Calculated properties

r2SCAN predicts that B on Ga's site next to Mn on Ga's site in wurtzite GaN (space group P63mc) (charge +1, C1 symmetry, local vibrational mode: the 8th highest of 10, in a phonon gap) (remark: its lab check passed, but had no case like this) has a ¹¹B→¹⁰B isotope shift of the harmonic frequency for the defect's B atom of 3.7 cm-1.